We ran DFT-r2SCAN on the (111) surface of HfO2 [Pbcn] and found that its ionization energy is 7.00 eV.
When the (001) face of Mg₃O₁₆Pt₄Zn₅ [P2] is calculated with DFT-r2SCAN, the ionization energy is 5.72 eV.
When the (102) surface of ZnBe3O4 [I-42m] is calculated with DFT-r2SCAN, the ionization energy is 6.73 eV.
When the (100) surface of Be2Sc2Al4O11 [C2/c] is calculated with DFT-r2SCAN, the ionization energy is 6.61 eV.
When the (100) face of potassium disulfate [C2/c] is calculated with DFT-r2SCAN, the ionization energy is 6.92 eV.
When the (101̄1) face of F₆Na₂Rh [P3̄1m] is calculated with DFT-r2SCAN, the ionization energy is 7.85 eV.
When the (100) face of CdClO₃V [Pnma] is calculated with r2SCAN+rVV10, the ionization energy is 6.85 eV.
When the (001) face of hafnium pyroarsenate [P2₁] is calculated with DFT-r2SCAN, the ionization energy is 8.66 eV.
When the (112̄0) face of hexagonal gadolinium indate is calculated with DFT-r2SCAN, the ionization energy is 5.86 eV.
When the (112) face of BaHgS₂ [I4/mcm] is calculated with r2SCAN+rVV10, the ionization energy is 5.41 eV.
We ran DFT-r2SCAN on the (101) face of strontium zinc oxide [Pnma] and found that its ionization energy is 4.26 eV.
When the (010) face of Ca₂GaNbO₆ [P2₁/c] is calculated with DFT-r2SCAN, the ionization energy is 7.08 eV.